Compound; Space group; Theory; Remark; Result
orthorhombic RaLa2Cr2TiO9; Cmmm; r2SCAN+U; -; "magnitude of the Ti quadrupole coupling constant 9.45 MHz; highest ν_NQR(Ti) 1.93 MHz"
orthorhombic BaGeSe2; Pmc21; r2SCAN+rVV10; -; "5p-projected electron count per Ba site in the occupied bands 6.0; barium 5p band centre (filled states only, valence band top at zero) -12.31 eV; 4s-projected electron count per Ge site in the occupied bands 1.7; germanium 4s band centre (filled states only, valence band top at zero) -6.99 eV; 4p-projected electron count per Ge site in the occupied bands 2.2; 4p-projected electron count per Se site in the occupied bands 4.9"
monoclinic ScMg2Pd2; C2/m; r²SCAN; -; "width of the photon-energy range with hyperbolic dispersion 0.00 eV; ⟨ε_2^inter⟩ (800–2500 nm) 36"
tetragonal SrSnCl4; I-4m2; r2SCAN+rVV10; -; "average Bader volume of Sr 18.9 Å³; average Bader volume of Sn 22.6 Å³; average Bader volume of Cl 36.2 Å³"
triclinic C12H16Cl2CuN4O8; P-1; HSE; -; calculated band gap 4.1 eV
monoclinic DMACuCl3; C2/c; r2SCAN+rVV10; -; "V_zz(N) 1.97 ×10²¹ V/m²; EFG asymmetry (N) 0.89; magnitude of the N quadrupole coupling constant 0.973 MHz; highest ν_NQR(N) 0.946 MHz; V_zz(Cu) -13.3 ×10²¹ V/m²; EFG asymmetry (Cu) 0.53"
orthorhombic CsEuZnSe3; Cmcm; r2SCAN+rVV10; -; V/N 31 Å^3/atom
hexagonal K3Mo2O7Br; P63/mmc; r²SCAN; -; "electron effective mass in the ab plane 22 mₑ; m_e* along c 2.5 mₑ"
Ac4Cu3GaO12; Im-3m; r²SCAN; -; net magnetic moment μ 0.0 Bohr magnetons per atom
KLiPbF6; P-31c; r²SCAN; -; "E_hull 16 meV/atom; E_coh 3.78 eV/atom; ρ_calc 4.15 g/cm^3; spin-orbit-corrected formation energy per atom -2.581 eV/atom"
orthorhombic K3TlF4; Amm2; r²SCAN; -; "2p-projected electron count per F site in the occupied bands 5.7; fluorine 2p band centre (filled states only, valence band top at zero) -3.12 eV"
monoclinic Bi2Si2O7; C2/m; r²SCAN; elastically unstable; elastic stiffness C46 42.5 GPa